Computed values

Formula, Symmetry, Case, Method, Remark, Result
non-crystalline Si3N4 with 4.3 surface NH2 and 4.3 surface NH per square nanometer, -, "tricarbonyl(1,3-cyclohexadiene)ruthenium adsorbed on a full inhibitor layer of acetic acid (bound by AcOH + NH2* → C2H3O2* + NH3; 4.3 per nm²), less one molecule per cell,, 1.16 nm² cell", r2SCAN+rVV10, one patch of a glass that a learned potential made; the slab has a lower form, shortest distance from the molecule's H to an inhibitor's O 2.44 Å; height of the precursor's Ru above the undisturbed layer's top heavy atom 0.9 Å; net Bader charge of the adsorbed molecule -0.01 e
"initially bare TiN(100), then modified (added O: 1.4 per nm²)", -, "recoil ejection of TiO from the surface, kick along the outward normal to the group TiO as a whole, which has 5 Ti-N bonds to the surface and whose Ti lies 1.66 Å below the highest atom, 0.71 nm² cell at 0 K", r2SCAN, not checked against measurements, frozen-atom removal energy (to take neutral TiO far away with every atom frozen) 7.71 eV
O vacancy near the interface of SiO2 on polar 4H-SiC surfaces, -, "5.3 Å into the amorphous SiO2 from interface 2, the C face, (000-1), of 4H-SiC against SiO2, at a site bonded to 2 Si", TASK, one site in one model; one charge is only metastable; the same calculation in HSE06 missed its lab check, transition level above valence band of 4H-SiC (+2/0) -0.20 eV; transition level above valence band of 4H-SiC (+1/0) -1.12 eV
gas-phase dissociative ionization e⁻ + Al(O)Me → AlO + CH3⁺ + 2 e⁻, -, -, CCSD(T)//ωB97X-D3(BJ), not checked against measurements, thermochemical threshold energy at 0 K 12.93 eV
Si(001)-2×1 with H termination, -, "reaction GeH3SiH3(g) + H* → GeH3* + SiH4(g) (exchange with a surface group; the molecule's Ge atom gives one of its own H atoms to the leaving group, and takes the surface's) at a surface Ge atom next to Ge, 2.36 nm² cell", r2SCAN+rVV10, -, zero-point correction to the activation barrier (from the adsorbed state) -0.07 eV; zero-point correction to the transition-state energy (relative to the separated reactants) -0.04 eV; zero-point correction to the adsorption energy before reaction 0.03 eV; zero-point correction to the reaction energy (from the separated reactants to the separated products) -0.01 eV
pair of neutral Ti and V atoms in vacuum, -, "lowest electronic state found, head-on collision, by centre-of-mass energy", scalar-relativistic r2SCAN, not checked against measurements, distance of closest approach (at 300 eV) 0.691 Å; distance of closest approach (at 1000 eV) 0.4945 Å; distance of closest approach (at 3000 eV) 0.3312 Å
"amorphous WO3 with an OH density of 4.1 nm⁻², as a model of native W oxide", -, "reaction MoCl5 → MoCl4* + Cl* at a full inhibitor layer of butanethiol (bound by BuSH + OH* → C4H9S* + H2O; 4.1 per nm²), 1.46 nm² cell, gas at 10 Pa", transition-state theory on r2SCAN+rVV10, "not checked against measurements; from a constrained structure, not a true saddle; one patch of a glass that a learned potential made; with estimated vibrations", log10 of the prefactor of the reaction from the adsorbed state in s⁻¹ (400 °C) 12.5; log10 of the rate constant of the reaction from the adsorbed state in s⁻¹ (400 °C) 12.7
interstitial H in amorphous In-Zn oxide (In:Zn = 1:5), -, "charge +1, as a hydroxyl whose O is bonded to Zn at 2.04 Å, Zn at 2.05 Å, In at 2.14 Å, with the next O 2.02 Å from H", r2SCAN, a learned potential made the glass; this method's wavenumbers just missed their lab check, harmonic O-H stretch wavenumber 3482 cm-1; O-H bond length 0.979 Å; Bader charge of H 0.62 e
gas-phase dissociative ionization e⁻ + GeH2Me → GeHMe + H⁺ + 2 e⁻, -, -, r2SCAN-D4//ωB97X-D3(BJ), not checked against measurements, thermochemical threshold energy at 0 K 16.13 eV
scission of chain-like *C6 into *CCCC and *C2 on the Al/Co-terminated (110) facet of CoAl, -, chain-C6: a chain of bare carbon atoms, harmonic transition-state theory on rev-vdW-DF2, "this method missed its lab check on barriers; the program warned about an electronic state; the barrier may be too low, as DFT didn't follow the whole path", "log10 of the backward rate constant in s⁻¹ (300 °C, per site at unit coverages) 1.3"
zinc blende AlSb, -, "B-on-Sb substitution (B_Sb), charge -2", HSE06 (partly with r2SCAN force constants) + T-matrix, not checked against measurements; the defect's scattering is probably a little low; a weak resonance can come from the cell's size, resonant phonon-scattering frequency 3.2 THz
low-cristobalite SiO2(101) with single (non-geminal) silanols at an areal density of 4.9 nm⁻², -, "ordered monolayer of the silanetriol C11H26O3Si (O-H* + R-Si(OH)3 → O-Si(OH)2R* + H2O, R = undecyl), 4.9 molecules per nm², 2 per cell", BEEF-vdW on rev-vdW-DF2 geometries, not checked against measurements; the silanes aren't cross-linked, "reaction energy per molecule (from the uncoated surface and the gas, negative if favourable) -1.10 eV"
bulk crystalline LaCl3, P63/m, etch reaction LaCl3(s) + 2 CO(g) → LaCl3(CO)2(g), rev-vdW-DF2//r2SCAN+rVV10, only r2SCAN+rVV10 has a lab check's verdict, overall reaction energy per atom removed 2.29 eV
gas-phase dissociative ionization e⁻ + AlMe3(PH3) → AlMe2(PH3)⁺ + CH3 + 2 e⁻, -, -, r2SCAN-D4//ωB97X-D3(BJ), not checked against measurements, thermochemical threshold energy at 0 K 8.58 eV
gaseous NF, -, name: nitrogen monofluoride, PBE0-D3(BJ)//ωB97X-D3(BJ), not checked against measurements, vertical ionization energy 12.89 eV; adiabatic ionization energy 12.38 eV; adiabatic electron affinity 0.09 eV; anion vertical detachment energy 0.51 eV
"CoCp(CO)2 adsorbed on fluorinated β-Ga2O3(010), with 2.9 terminal F and 8.7 bridging F per nm²", -, "coverage 0.73 per nm², intact", r2SCAN+rVV10, "not checked against measurements; the surface is metastable, as it has a lower form; a bond of the surface opens", adsorption energy (negative if bound) -1.87 eV
H* on Pd(111), -, "1.7 H atoms/nm², most stable site", r2SCAN+rVV10 on rescaled rev-vdW-DF2 geometries, the same calculation in rev-vdW-DF2 missed its lab check on pure metals, "adsorption energy (H taken from gaseous ½ H2, negative if exothermic) -0.69 eV"
cubic ZnTe, F-43m, "Cl replacing Te at the coherent twin interface with (111) twin plane, a rotation twin, charge +1", r2SCAN, -, Bader charge of Cl (on the site nearest the fault plane) -0.69 e; distance from Cl to its nearest atom (on the site nearest the fault plane) 2.591 Å; Bader charge of Cl (far from the fault) -0.69 e; distance from Cl to its nearest atom (far from the fault) 2.6 Å
cubic Ge, Fd-3m, "in tension along [100], other stresses relaxed", RPBE, -, true tensile stress (at 1% tensile strain) 0.85 GPa; true tensile stress (at 2.5% tensile strain) 2.06 GPa; true tensile stress (at 5% tensile strain) 4.07 GPa; true tensile stress (at 7.5% tensile strain) 6.03 GPa; true tensile stress (at 10% tensile strain) 7.77 GPa; true tensile stress (at 12.5% tensile strain) 9.25 GPa
a-SiBCN containing 8 at.% H (Si28B24N54C8H10 cell), -, "one H2O molecule, at one cell's lowest site, centred 2.28 Å from the nearest atom of the undisturbed glass, closest contact O to Si 2.20 Å", r2SCAN+rVV10, "not checked against measurements; the glass is a bond-switching model; for the intact gas, which may also react with the glass", "solution energy (from the free gas, negative if bound) -0.93 eV; zero-point correction to the solution energy 0.10 eV"
pair of neutral Mn and Ba atoms in vacuum, -, "lowest electronic state found, relative to the separate atoms", scalar-relativistic ωB97M-V, not checked against measurements, interaction energy (1.3 Å apart) 41.10 eV; interaction energy (1.4 Å apart) 26.80 eV; interaction energy (1.5 Å apart) 17.64 eV; interaction energy (1.6 Å apart) 11.82 eV; interaction energy (1.8 Å apart) 5.322 eV; interaction energy (2 Å apart) 2.805 eV
the reaction H2* → 2 H* on Mo(110) precovered with 10.7 F per nm², -, 1.12 nm² cell, optB88-vdW//rev-vdW-DF2, not checked against measurements; an adsorbed state may be short-lived; the layer has a lower arrangement that the search missed, reaction energy (each species adsorbed separately) -0.82 eV
(111)-oriented Si slab terminated with one H per top atom and then given 0.9 Cl-for-H substitutions per nm², -, "recoil ejection of SiCl from the surface, kick along the outward normal to the group SiCl as a whole, which has 3 Si-Si bonds to the surface and whose Si lies 2.09 Å below the highest atom, 1.15 nm² cell at 0 K, one trajectory after a recoil of 9.622 eV", r2SCAN molecular dynamics, -, largest displacement in the slab (as the SiCl comes clear) 0.29 Å
HfZrO4, Cmmm, Na on Zr's site, DD-RSH-CAM, -, highest stable charge 1 e; lowest stable charge -3 e
antipolar orthorhombic (Pbca) ZrO2 with Mg on 3.12% of the cation sites and compensating vacancies on 1.56% of the O sites, -, "clamped to the polar phase's (001) plane at +2% biaxial strain, in its own lowest orientation, one quasi-random Zr31MgO63 cell", HSE06 on r2SCAN+rVV10 geometries, not checked against measurements, calculated band gap (counting any defect levels) 5.25 eV
CoSi2, Fm-3m, "cleavage on the (111) plane, fluorite-type structure, cut between atomic planes 1.53 Å apart, with Si outermost on both sides", r2SCAN, -, traction (at a rigid opening of 0.15 Å) 20.1 GPa; traction (at a rigid opening of 0.3 Å) 29.0 GPa; traction (at a rigid opening of 0.45 Å) 31.5 GPa; traction (at a rigid opening of 0.6 Å) 30.0 GPa; traction (at a rigid opening of 0.8 Å) 25.1 GPa; traction (at a rigid opening of 1.05 Å) 18.1 GPa
amorphous InGaZnO4, -, "O atom (bonded to 1 In and 2 Ga; 3.46 Å from the defect) at interstitial H (charge -1; as H on metal; nearest metals Zn at 1.7 Å, Ga at 1.9 Å, In at 3.0 Å, In at 3.3 Å and Zn at 3.4 Å)", r2SCAN, "not checked against measurements; a learned potential made the glass; usually not the lowest form at this charge; without the cell's charged background, about 0.2 eV higher per unit of positive charge; with the core hole its sign may differ", initial-state O 1s binding-energy shift (relative to its element's mean in the defect-free film) -0.24 eV; initial-state O 1s binding-energy shift (relative to the same atom without the defect) 0.04 eV
Mo-for-Te substitution in a freestanding 2H-phase MoTe2 monolayer, -, -, HSE06, "such sites, shapes and spins missed their lab check", net spin moment (charge +2) 0.0 μB; net spin moment (charge +1) 1 μB; net spin moment (charge 0) 0.0 μB; net spin moment (charge -1) 1 μB
perovskite (SrTiO3)_4 containing 1 substitutional Zr at Ti positions, -, "(001) film clamped to the lattice of SrVO3, space group P4", PBEsol, not checked against measurements; for one orientation of the dopants, "lowest zone-center optical phonon (20-atom cell, no LO-TO splitting) 95 cm-1; highest zone-center optical phonon (20-atom cell, no LO-TO splitting) 845 cm-1"
amorphous Ga-Zn oxide (Ga:Zn = 1:5), -, "Zn atom (bonded to 5 O; to 4 O without the defect; 3.55 Å from the defect) at an O vacancy (charge +2; the missing O was bonded to 1 Ga and 3 Zn; nearest metals Zn at 2.3 Å, Zn at 2.4 Å, Ga at 2.7 Å, Zn at 2.7 Å and Zn at 3.2 Å)", r2SCAN, "such values missed their lab check; a learned potential made the glass; the sign means little, as η is near 1", quadrupole coupling C_Q of ⁶⁷Zn 16.6 MHz; field-gradient asymmetry η 0.92
Nb(O2)3(H2O)⁻ (aq), -, "roughly capped octahedral, singlet, ligand bound by 6 O; ligand, in any protonation state: peroxide", ωB97M-V/SMD//B3LYP-D4 with no outer waters, -, lowest Wiberg bond order from Nb to the ligand's O 0.65; highest Wiberg bond order from Nb to the ligand's O 0.79; Wiberg bond order from Nb to water 0.30
Mo monomer on a monolayer of Nb strained pseudomorphically to W(110), -, -, r2SCAN+rVV10, not checked against measurements; the added element's arrangement is assumed, hopping diffusion barrier in the easiest direction 0.310 eV